Computed values

[r2SCAN] hexagonal SnLu4N3(10-10) slab (P63/mmc): γ_surf = 1.42 J/m2
[r2SCAN] hexagonal AlSc2(11-20) slab (P63/mmc): γ_surf = 1.28 J/m2
[r2SCAN] triclinic Al15Y16SiO48(120) slab (P-1): γ_surf = 1.50 J/m2
[r2SCAN] tetragonal ZrSc4N5(001) slab (I4/mmm): γ_surf = 1.47 J/m2
[r2SCAN] quadruple perovskite SrCu3Fe4O12 (Im-3), (301) surface: γ_surf = 1.22 J/m2
[r2SCAN] orthorhombic Zn2Cd3TeSe4(152) slab (Imm2): γ_surf = 0.32 J/m2
[r2SCAN] Co5Ga3 (Cmmm), (010) surface: γ_surf = 1.82 J/m2
[r2SCAN+rVV10] half-Heusler MgLiP(111) slab (remark: may be polar): γ_surf = 0.91 J/m2
[r2SCAN] tetragonal NbNa16Rb8Sb7Se32(301) slab (I-42m) (remark: perhaps lowered by a distortion): γ_surf = 0.30 J/m2
[r2SCAN] hexagonal LuTb(0001) slab (P-6m2): γ_surf = 1.07 J/m2
[r2SCAN] cubic ordered Ga0.25Al0.75P(100) slab (P-43m): γ_surf = 1.36 J/m2
[PBEsol] V5GeSi2 (I4/mcm), (211) surface: γ_surf = 2.70 J/m2
[r2SCAN] cubic CuPd6Co(331) slab (Fm-3m): γ_surf = 1.71 J/m2
[r2SCAN] orthorhombic PbNiMg4(011) slab (Immm), no spin: γ_surf = 0.54 J/m2
[r2SCAN] orthorhombic Ta3Sc2Ge4(121) slab (Pnma): γ_surf = 1.88 J/m2
[r2SCAN] tetragonal NbHf2Si2(111) slab (P4/mbm): γ_surf = 2.39 J/m2
[r2SCAN] CuScS2 (Pnma), (101) surface: γ_surf = 0.56 J/m2
[r2SCAN] monoclinic KCd11C12N24(101) slab (C2/m): γ_surf = 0.36 J/m2
[PBEsol] tetragonal CuZr2Sb3(001) slab (P-4m2): γ_surf = 0.82 J/m2
[r2SCAN] Pd6CuSn2 (P42/mnm), (100) surface: γ_surf = 1.46 J/m2
[r2SCAN] monoclinic BiInB2O6(22-1) slab (C2): γ_surf = 0.72 J/m2
[r2SCAN] tetragonal AgCu8(109) slab (I4/mmm): γ_surf = 1.42 J/m2
[r2SCAN+rVV10] tetragonal Tl7Er(113) slab (P4/mmm): γ_surf = 0.58 J/m2
[r2SCAN] hexagonal Al3DyC3(20-21) slab (P63/mmc) (remark: may be polar): γ_surf = 1.96 J/m2